- Pt₅Ni (101̄0) (P6̄2m, hexagonal), 4.1 Å film: HISS (remark: doubtful: it includes the strain energy of another functional's geometry) surface energy 1.83 J/m2
- Au₅Sn₄ (101) (I4/m, tetragonal), 11.3 Å film: WC (remark: doubtful: it includes the strain energy of another functional's geometry) surface energy 0.62 J/m2
- La₂PtAs (110) (Cmcm, orthorhombic), 8.1 Å film: SevenNet-l3i5 (machine-learned potential) surface energy 0.81 J/m2
- Sc₄TiO₄Se₄ (100) (C2/m, monoclinic), 13.1 Å film: HSE06 hybrid DFT (remark: doubtful: it includes the strain energy of another functional's geometry) surface energy 0.87 J/m2
- rock-salt PuTe (110), 8.7 Å film: DFT (PBEsol) surface energy 0.93 J/m2
- ScAu2Al (Fm-3m), (110) surface, 9.2 Å film: DFT (PBEsol) surface energy 1.28 J/m2
- Ag₂Al (100) (C2/c, monoclinic), 14.2 Å film: BEEF-vdW (remark: doubtful: it includes the strain energy of another functional's geometry) surface energy 0.94 J/m2
- CuAlSeTe (010) (Cc, monoclinic), 16.3 Å film: BLYP (remark: doubtful: it includes the strain energy of another functional's geometry) surface energy 0.21 J/m2
- Au₃In₃Sb (0001) (R3̄, rhombohedral), 11.2 Å film: HSE06 hybrid DFT (remark: doubtful: it includes the strain energy of another functional's geometry) surface energy 0.41 J/m2
- SnGe₂Se₂Te (010) (Cmc2₁, orthorhombic), 9.1 Å film: PET-OMat-S (machine-learned potential) surface energy 0.15 J/m2
- MgZn₃O₄ (100) (C2/m, monoclinic), 11.0 Å film: MACE-MPA-0 (machine-learned potential) surface energy 0.58 J/m2
- CoPtNi₃ (112̄0) (R3m, rhombohedral), 5.1 Å film: r2SCAN meta-GGA (remark: doubtful: it includes the strain energy of another functional's geometry) surface energy 2.14 J/m2